DFT results

With PBEsol, we obtain for Si: silicon with 1 Pt and 1 H added, structure d1bf65 an E − E_initial of -0.44 eV.